First-principles data

formula, space group, theory, remark, formation energy from the elements [eV atom⁻¹]
AuHgRbS2, Cmme, vdW-DF-C09, doubtful: it relaxed to a cell whose proportions differ from the given one's by over 8%, -0.7
C6Li2N6RuZn, Fm-3m, DFT-LDA, doubtful: it includes the strain energy of another functional's geometry, 0.1
AsBiCa2Cs2, P4mm, PET-OMAD-S (machine-learned potential), -, -0.8
K2NaVO8, I-42m, AM05, -, -1.4
CsKScBiS4, P2/m, r2SCAN meta-GGA, -, -1.5
CMoNbSn, P-3m1, DFT (PBEsol), -, -0.3
Au2BaO2, I4_1/amd, r2SCAN meta-GGA, -, -1.3
Ga2GeN4Zn, Pmm2, DFT (PBEsol), -, -0.4
Au3GeY, P4mm, GAM, -, -0.2
CaK2O4Pb, P2/m, SevenNet-l3i5 (machine-learned potential), -, -1.7
BrMgSbSe2, C2/m, r2SCAN+D4, doubtful: it includes the strain energy of another functional's geometry, -1.0
As3B3GaP, Cm, SCAN+rVV10, -, -0.1